Calculated properties

1. 6H-SiC in P63mc, started as P63mc: MEAM (force field) energy relative to the R3m structure -0.70 meV/atom